Calculated properties

At the r2SCAN meta-GGA level, an O atom (bonded to 2 In and 1 Zn; 3.89 Å from the defect) at an O vacancy holding two H (charge +2; as one H on metal and a hydroxyl; the missing O was bonded to 2 Ga and 1 Zn; nearest metals Ga at 1.8 Å, Zn at 2.0 Å, Ga at 2.7 Å, Zn at 3.1 Å and Zn at 3.6 Å) in low-density amorphous InGaZnO4 (5.24 g/cm³) (remark: such values missed their lab check; a learned potential made the glass) shows an electric quadrupole coupling constant C_Q of the O-17 nucleus of 3.75 MHz and an asymmetry ηQ of the quadrupole coupling tensor of 0.20. At the HSE06 on r2SCAN geometries level, an O atom (bonded to 3 In; 3.83 Å from the defect) at interstitial H (charge -1; as H on metal; nearest metals In at 1.8 Å, In at 2.0 Å, Ga at 2.4 Å, In at 2.9 Å and In at 3.5 Å) in non-crystalline In-Ga oxide of metal composition In:Ga = 3:1 (remark: such values missed their lab check; a learned potential made the glass; usually not the lowest form at this charge; includes a lasting rearrangement of the glass) shows an electric quadrupole coupling constant C_Q of the O-17 nucleus of 6.53 MHz. According to LAK on r2SCAN geometries, an O atom (bonded to 2 Ga and 1 Zn; 3.02 Å from the defect) at an O vacancy holding one H (charge -1; as H on metal; the missing O was bonded to 2 In and 2 Zn; nearest metals Zn at 1.5 Å, Zn at 2.1 Å, In at 2.5 Å, In at 2.5 Å and In at 2.9 Å) in amorphous InGaZnO_x (In/Ga/Zn molar ratio 2/1/1) (remark: such values missed their lab check; a learned potential made the glass; it may ionize in a larger cell; metals trap two of the electrons, and in HSE06 such forms are almost never as stable as charge +1; includes a lasting rearrangement of the glass) has an electric quadrupole coupling constant C_Q of the O-17 nucleus of 2.55 MHz. According to LAK on r2SCAN geometries, an O atom (bonded to 1 In, 1 Ga and 1 Zn; 3.77 Å from the defect) at an O vacancy holding one H (charge +1; as H on metal; the missing O was bonded to 2 In, 1 Ga and 1 Zn; nearest metals In at 1.8 Å, Zn at 2.2 Å, Ga at 2.2 Å, In at 2.5 Å and Zn at 3.4 Å) in amorphous In-Ga-Zn oxide (In:Ga:Zn = 1:3:6) (remark: such values missed their lab check; a learned potential made the glass; includes a lasting rearrangement of the glass) has an electric quadrupole coupling constant C_Q of the O-17 nucleus of 6.13 MHz.